DFT results

DFT (PBEsol) run on CdHgS₂ (No. 156), (0001) biaxial strain, ε = -0.75% finished: mean atomic volume = 25.0 Å^3/atom
PET-OMat-S+D3(BJ) (machine-learned potential) run on In₃GaSe₂S₂ (No. 156), (0001) in-plane biaxial strain of -3.6%, no out-of-plane cell relaxation finished: strain-induced change in total energy = 22.74 meV/atom, ⟨σ∥⟩ (tension positive) = -4.126 GPa